Simulation summary

## reaction 2 Ni(CH2CHCH2)Cp(g) + SiH2Cl2(g) → Ni2Si(s) + 2 CpH(g) + 2 CH2CCH2(g) + 2 HCl(g)
RPBE//rev-vdW-DF2 results
remark: this method missed its lab check, putting depositions too far uphill
electronic energy of reaction: 1.30 eV
Gibbs free energy of reaction at 200 °C and 1 bar partial pressure of each gas: -1.06 eV
Gibbs free energy of reaction at 300 °C and 1 bar partial pressure of each gas: -1.51 eV
Gibbs free energy of reaction at 400 °C and 1 bar partial pressure of each gas: -1.95 eV

## amorphous InGaZnO4, Zn atom (bonded to 4 O; 3.84 Å from the defect) at an O vacancy holding one H (charge -1; as H on metal; the missing O was bonded to 1 Ga and 3 Zn; nearest metals Zn at 1.8 Å, Zn at 1.9 Å, Zn at 2.0 Å, Ga at 3.0 Å and In at 3.3 Å)
r2SCAN results
remark: not checked against measurements; a learned potential made the glass; it may ionize in a larger cell; metals trap two of the electrons, and in HSE06 such forms are almost never as stable as charge +1; without the cell's charged background, about 0.2 eV higher per unit of positive charge; with the core hole its sign may differ
initial-state Zn 1s core-level binding energy shift relative to the Zn average in the defect-free film: 0.38 eV
Zn 1s binding energy shift without final-state effects, relative to the same atom in the absence of the defect: -0.06 eV